Calculated properties

Q: What does r²SCAN+U give for trigonal Ra₂MnF₆ [P3̄m1]?
A: The E_f is -3.72 eV atom⁻¹.